OH⁻-induced Si–Si cleavage of SiH2(OH)-Si(OH)3 in water (cluster model for Si), with 3 extra explicit water molecules and 1 M etchant, via an associative route by DLPNO-CCSD(T)/CBS//B3LYP-D4 plus ωB97M-V/SMD solvation (remark: this method missed its lab check; the change with temperature is unreliable) => log10 of the Eyring rate per bond in s⁻¹ (80 °C, 1 mol/L of etchant) 4.7
aqueous cleavage of the Si-O bond of Si(OH)3-OCH3 (a cluster model of deposited SiO2) by water, associative reaction in pure water with 3 more waters included explicitly by PBE0-D3(BJ)/SMD//B3LYP-D4 (remark: this method missed its lab check; the change with temperature is unreliable) => log10 of the Eyring rate per bond in s⁻¹ (80 °C, in pure water) -1.1, log10 of the Eyring rate per bond in s⁻¹ (160 °C, in pure water) -0.3
aqueous cleavage of the Sn-O bond of Sn(OH)3-OGa(OH)2(H2O) (a cluster model of an oxide of In, Ga, Zn or Sn, such as IGZO or ITO) by water, hydrolyzed in pure water, 3 more waters included explicitly by PBE0-D3(BJ)/SMD//B3LYP-D4 (remark: this method missed its lab check; the change with temperature is unreliable; the metal has fewer neighbors than in many solids, so may react far more easily than its film; the metal may hold too few waters; ωB97M-V's barriers on metals are below measured ones; forms with a further bridge, which can be much lower, were left out) => log10 of the Eyring rate per bond in s⁻¹ (80 °C, in pure water) 7.2, log10 of the Eyring rate per bond in s⁻¹ (160 °C, in pure water) 8.2
aqueous Ga-As scission with OH⁻ as the etching species (Ga(OH)2(H2O)-AsH2 cluster for GaAs), 1 M etchant, +6 explicit H2O, hydrolytic cleavage by LC-ωPBE-D3(BJ)/SMD//B3LYP-D4 (remark: this method missed its lab check; the change with temperature is unreliable; rough, as its top isn't a saddle; the metal has fewer neighbors than in many solids, so may react far more easily than its film; the metal may hold too few waters; ωB97M-V's barriers on metals are below measured ones) => log10 of the Eyring rate per bond in s⁻¹ (80 °C, 1 mol/L of etchant) 1.9
aqueous oxidation of the Si-Si bond of SiH(OSiH3)2-SiH3 (a cluster model of silicon's native oxide) by peracetic acid, 3 additional explicit water molecules, 1 M etchant, stepwise oxidation by LC-ωPBE-D3(BJ)/SMD//B3LYP-D4 (remark: this method missed its lab check; the change with temperature is unreliable) => log10 of the Eyring rate per bond in s⁻¹ (80 °C, 1 mol/L of etchant) -3.3
aqueous cleavage of the Si-C bond of Si(OH)3-CH2Cl (a cluster model of a low-k film, as made or after a plasma) by F⁻, with 3 extra explicit water molecules and 1 M etchant, via an associative route by ωB97M-V/C-PCM//B3LYP-D4 (remark: this method missed its lab check; the change with temperature is unreliable) => log10 of the Eyring rate per bond in s⁻¹ (80 °C, 1 mol/L of etchant) -5.5
scission of the Si-N bond of Si(NH2)3-N(SiH3)2 (a Si3N4 model cluster) by OH⁻ in aqueous solution, with 3 extra explicit water molecules and 1 M etchant, via an associative route by ωB97M-V/C-PCM//B3LYP-D4 (remark: this method missed its lab check; the change with temperature is unreliable; ωB97M-V's Si-N barriers are far below those from measured etch rates) => log10 of the Eyring rate per bond in s⁻¹ (80 °C, 1 mol/L of etchant) 1.7
wet-etch step in which aqueous H3O⁺ cleaves the Si-Si bond of the Si cluster model SiH(SiH3)(OH)-SiH3 by acid hydrolysis, with 3 extra explicit water molecules and 1 M etchant, via an associative route by ωB97M-V/C-PCM//B3LYP-D4 (remark: this method missed its lab check; the change with temperature is unreliable; probably too high, as the hydronium must stay beside the bond) => log10 of the Eyring rate per bond in s⁻¹ (80 °C, 1 mol/L of etchant) -14.2, log10 of the Eyring rate per bond in s⁻¹ (160 °C, 1 mol/L of etchant) -11.2
silicon–nitrogen bond rupture by H2O in a cluster model of polysilazane or hydrogen-rich nitride, SiH2(NH2)-NHSiH3, with assistance from H3PO4(aq), with 3 extra explicit water molecules and 1 M etchant, via an associative route by r2SCAN-D4/SMD//B3LYP-D4 (remark: this method missed its lab check; the change with temperature is unreliable; probably overstates the barrier, as another protonated group would leave first; ωB97M-V's Si-N barriers are far below those from measured etch rates) => log10 of the Eyring rate per bond in s⁻¹ (80 °C, 1 mol/L of etchant) 8.2, log10 of the Eyring rate per bond in s⁻¹ (160 °C, 1 mol/L of etchant) 8.6
Si-Si bond oxidation by H2O2 in water (silicon cluster model Si(OH)3-SiH3), 1 further explicit water, etchant at 1 mol/L, multistep oxidation by LC-ωPBE-D3(BJ)/SMD//B3LYP-D4 (remark: this method missed its lab check; the change with temperature is unreliable) => log10 of the Eyring rate per bond in s⁻¹ (80 °C, 1 mol/L of etchant) -5.9
aqueous-phase scission of the germanium–silicon bond in GeHF2-SiH3 (a molecular model for SiGe) by the F⁻ ion, with 3 extra explicit water molecules and 1 M etchant, via an associative route by ωB97M-V/C-PCM//B3LYP-D4 (remark: this method missed its lab check; the change with temperature is unreliable; B3LYP-D4 and ωB97M-V disagree, so the saddle may be misplaced; ωB97M-V's barriers for Ge and SiGe are far above those from measured etch rates) => log10 of the Eyring rate per bond in s⁻¹ (80 °C, 1 mol/L of etchant) -8.5
Mo–O bond cleavage in MoO2(OH)-OMoO2OH (a cluster model of MoO3) by HBr in aqueous solution, microsolvated by 3 additional H2O, c(preassociated etchant) = 1 mol/L, entering ligand first adds to the metal center by PBE0-D3(BJ)/SMD//B3LYP-D4 (remark: this method missed its lab check; the change with temperature is unreliable; the vibrations don't confirm a saddle; the metal has fewer neighbors than in many solids, so may react far more easily than its film; the metal may hold too few waters; ωB97M-V's barriers on metals are below measured ones; forms with a further bridge, which can be much lower, were left out) => log10 of the Eyring rate per bond in s⁻¹ (80 °C, 1 mol/L of preassociated etchant) 6.0
In–P bond cleavage in In(OH)2(H2O)-PH2 (a cluster model of InP) by HF in aqueous solution, pathway with the entering group first bound to the metal, at 1 M etchant with 3 more explicit waters by DLPNO-CCSD(T)/CBS//B3LYP-D4 plus ωB97M-V/SMD solvation (remark: this method missed its lab check; the change with temperature is unreliable; the metal has fewer neighbors than in many solids, so may react far more easily than its film; the metal may hold too few waters; ωB97M-V's barriers on metals are below measured ones) => log10 of the Eyring rate per bond in s⁻¹ (80 °C, 1 mol/L of etchant) 0.3
the aqueous cleavage of the Si-C bond of Si(OH)3-CH2Si(OH)3 (a cluster model of SiC or SiCO) by OH⁻, 3 further explicit waters, etchant at 1 mol/L, associative path by ωB97M-V/C-PCM//B3LYP-D4 (remark: this method missed its lab check; the change with temperature is unreliable) => log10 of the Eyring rate per bond in s⁻¹ (80 °C, 1 mol/L of etchant) -1.3
silicon–fluorine bond scission in Si(OH)2F-F on reaction with OH⁻ under aqueous conditions, with 3 extra explicit water molecules and 1 M etchant, via an associative route by r2SCAN-D4/SMD//B3LYP-D4 (remark: this method missed its lab check; the change with temperature is unreliable) => log10 of the Eyring rate per bond in s⁻¹ (80 °C, 1 mol/L of etchant) 5.3
aqueous silicon nitride etch step in which water breaks the Si-N bond of the model cluster Si(NH2)3-NHSiH3 with the help of F⁻, with 3 extra explicit water molecules and 1 M etchant, via an associative route by PBE0-D3(BJ)/SMD//B3LYP-D4 (remark: this method missed its lab check; the change with temperature is unreliable; ωB97M-V's Si-N barriers are far below those from measured etch rates) => log10 of the Eyring rate per bond in s⁻¹ (80 °C, 1 mol/L of etchant) -0.3